Simulation summary

With DFT-LDA, we obtain for a L21 ZrNi₂Sn(110) slab (6.6 Å thick layer) an E_surf of 1.97 J m-2. With HSE06 hybrid DFT, we obtain for a CaInBr₃(110) slab (Cmcm, orthorhombic) (8.0 Å thick layer) an E_surf of 0.19 J m-2. With PET-OMat-S (machine-learned potential), we obtain for a MgIn₂As₂(0001) slab (P6₃/mmc, hexagonal) (8.6 Å thick layer) an E_surf of 0.54 J m-2. With DFT (PBEsol), we obtain for a Sc₃Co₂Si₄(010) slab (C2/m, monoclinic) (5.8 Å thick layer) an E_surf of 2.08 J m-2. Calculations on the (110) surface of CoNi2B (Cmcm) (5.2 Å film) with r2SCAN meta-GGA (remark: doubtful: it includes the strain energy of another functional's geometry) yield an E_surf of 2.55 J m-2. With r2SCAN meta-GGA, we obtain for a MgAuZn₂(100) slab (I4̄m2, tetragonal) (10.1 Å thick layer) an E_surf of 1.02 J m-2. With SevenNet-0 (machine-learned potential), we obtain for a BaTeI(010) slab (Immm, orthorhombic) (9.7 Å thick layer) an E_surf of 0.09 J m-2. With BEEF-vdW, we obtain for a Pt₄Cu₃Sn(100) slab (I4/mmm, tetragonal) (10.0 Å thick layer) (remark: doubtful: it includes the strain energy of another functional's geometry) an E_surf of 1.49 J m-2. With HISS, we obtain for a Hf₅C₄N(100) slab (C2/m, monoclinic) (18.7 Å thick layer) (remark: doubtful: it includes the strain energy of another functional's geometry) an E_surf of 4.63 J m-2. With DFT-LDA, we obtain for a RhNi₃Si₂(010) slab (Pmc2₁, orthorhombic) (6.9 Å thick layer) (remark: doubtful: it includes the strain energy of another functional's geometry) an E_surf of 2.76 J m-2. With SevenNet-0 (machine-learned potential), we obtain for an AgAuPdSn(112̄0) slab (P3m1, trigonal) (4.6 Å thick layer) an E_surf of 0.67 J m-2. Calculations on the (010) surface of VCoGe (Pnma) (7.3 Å film) with r2SCAN+rVV10 (remark: doubtful: it includes the strain energy of another functional's geometry) yield an E_surf of 2.75 J m-2. Calculations on a Co₂AlSi₂(101̄0) slab (P3̄m1, trigonal) (13.5 Å thick layer) with HSE06 hybrid DFT (remark: doubtful: it includes the strain energy of another functional's geometry) yield an E_surf of 2.51 J m-2. With DFT (PBEsol), we obtain for a Ni₄GeSi₃(100) slab (Pmn2₁, orthorhombic) (8.3 Å thick layer) an E_surf of 2.01 J m-2. With DFT (PBEsol), we obtain for an Ag₅Ga₄(110) slab (I4/mmm, tetragonal) (14.0 Å thick layer) (remark: doubtful: the cells may differ in a second way, such as a distortion that only some of them made, so their differences needn't come from the stated change) an E_surf of 0.60 J m-2. Calculations on a RuFeAl₂(110) slab (Fm3̄m, cubic) (4.1 Å thick layer) with DFT (PBEsol) yield an E_surf of 2.26 J m-2.